Calculated properties

crystal	case	functional	remark	result
O_Ru defect 4.4 Å below the Ru(101̄1) surface	O relaxes off the site	rev-vdW-DF2	this method missed its lab check on pure metals	substitution energy of O for Ru (O referenced to gas-phase H₂O minus H₂, Ru to solid Ru) 3.78 eV
(112) slab of tetragonal MoSi₂ with one P atom substituted at the Mo site 5.0 Å below its Si-terminated surface	-	rev-vdW-DF2	this method missed its lab check on pure metals	E_subst for P replacing Mo, with μ(P) = E(PH₃, gas) − (3/2)E(H₂, gas) and μ(Mo) = E(solid Mo) per atom 4.10 eV
Cl substituting for one Si atom at a depth of 4.1 Å in Si-terminated NbSi₂(101̄2)	-	r2SCAN+rVV10 on rescaled rev-vdW-DF2 geometries	the same calculation in rev-vdW-DF2 missed its lab check on pure metals	substitution energy of Cl for Si (Cl referenced to gas-phase HCl minus ½ H₂, Si to solid Si) 2.89 eV
Cu in place of one Al atom 2.3 Å below the Al-terminated θ-CuAl2(001) surface	-	BEEF-vdW on rescaled rev-vdW-DF2 geometries	the same calculation in rev-vdW-DF2 missed its lab check on pure metals	ΔE_sub (Cu from Cu(s), Al to Al(s)) 0.21 eV; ΔE_seg (this site minus the equivalent site at 4.7 Å depth) -0.04 eV
As-substituted Mo(110) (one host atom replaced in the top layer)	-	RPBE on rescaled rev-vdW-DF2 geometries	the same calculation in rev-vdW-DF2 missed its lab check on pure metals	E_subst for As replacing Mo, with μ(As) = E(AsH₃, gas) − (3/2)E(H₂, gas) and μ(Mo) = E(solid Mo) per atom -2.01 eV; ΔE_seg (this site minus the equivalent site at 4.4 Å depth) -2.12 eV
Al in place of one Si atom 2.6 Å below the Si-terminated MnP-type RhSi(011) surface	axes b < a < c	RPBE on rescaled rev-vdW-DF2 geometries	the same calculation in rev-vdW-DF2 missed its lab check on pure metals	ΔE_sub (Al from Al(s), Si to Si(s)) 0.10 eV; ΔE_seg (this site minus the equivalent site at 4.2 Å depth) -0.14 eV
Mo_Co in CoAl(110) (Al/Co-terminated, site depth 2.1 Å)	-	RPBE on rescaled rev-vdW-DF2 geometries	the same calculation in rev-vdW-DF2 missed its lab check on pure metals	substitution energy of Mo for Co relative to solid Mo and ferromagnetic bulk Co 1.65 eV; ΔE_seg (this site minus the equivalent site at 4.1 Å depth) -0.56 eV
one F atom filling a single Ru vacancy 4.2 Å beneath the Al/Ru-terminated (110) facet of RuAl	F moves off-site on relaxation	BEEF-vdW on rescaled rev-vdW-DF2 geometries	the same calculation in rev-vdW-DF2 missed its lab check on pure metals	substitution energy of F for Ru (F referenced to gas-phase HF minus ½ H₂, Ru to solid Ru) 2.59 eV
Ni in place of one Si atom 2.5 Å below the Ni/Si-terminated NiSi(111) surface	axes b < a < c	BEEF-vdW on rescaled rev-vdW-DF2 geometries	the same calculation in rev-vdW-DF2 missed its lab check on pure metals; a whole plane shifted sideways, so it may depend on the slab's size; metastable, as a structure with a displaced host atom lies lower	ΔE_subst with ferromagnetic Ni(s) as source and Si(s) as sink 1.15 eV; ΔE_seg (this site minus the equivalent site at 4.9 Å depth) -0.12 eV
single Ni_Rh defect on a site 0.7 Å under the stepped (211) surface of Rh	-	BEEF-vdW on rescaled rev-vdW-DF2 geometries	the same calculation in rev-vdW-DF2 missed its lab check on pure metals	ΔE_subst with ferromagnetic Ni(s) as source and Rh(s) as sink 0.05 eV; ΔE_seg (this site minus the equivalent site at 4.5 Å depth) -0.16 eV
Ru on Ni's site in amorphous Ni60Nb40	mean over sites	PBEsol on r2SCAN geometries	not checked against measurements; a learned potential made the glass; only 2 sites gave a value	substitution energy with bulk Ru and bulk Ni as reference states 0.27 eV
one copper atom incorporated on the silicon sublattice in the outermost plane of the silicon-terminated (011) face of IrSi	axes b < a < c	rev-vdW-DF2	this method missed its lab check on pure metals	ΔE_sub (Cu from Cu(s), Si to Si(s)) 1.86 eV; ΔE_seg (this site minus the equivalent site at 4.5 Å depth) -0.67 eV
one Ag atom filling a single Ta vacancy 4.2 Å beneath the Si-terminated (101̄2) facet of TaSi₂	-	r2SCAN+rVV10 on rescaled rev-vdW-DF2 geometries	the same calculation in rev-vdW-DF2 missed its lab check on pure metals	ΔE_sub (Ag from Ag(s), Ta to Ta(s)) 4.07 eV
one tin atom incorporated at the ruthenium lattice site 4.2 Å below the ruthenium/silicon-terminated (110) surface of RuSi with the CsCl-type structure	-	rev-vdW-DF2	this method missed its lab check on pure metals	substitutional defect formation energy with chemical potentials from solid α-Sn and solid Ru 4.77 eV
B in place of one Ni atom 4.4 Å below the Ni-terminated δ-Ni2Si(100) surface	axes b < a < c	r2SCAN+rVV10 on rescaled rev-vdW-DF2 geometries	the same calculation in rev-vdW-DF2 missed its lab check on pure metals; the clean slab may be magnetic	incorporation energy of B in place of Ni (B supplied by gaseous BH₃ minus 3/2 H₂, removed atom added to the ferromagnetic Ni crystal) 1.70 eV
C substituting for one Al atom at a depth of 4.0 Å in Al-terminated Al₃Ta(110)	C relaxes off the site	RPBE on rescaled rev-vdW-DF2 geometries	the same calculation in rev-vdW-DF2 missed its lab check on pure metals	ΔEf(C_Al) vs. CH₄(g) − 2 H₂(g) and solid Al 3.46 eV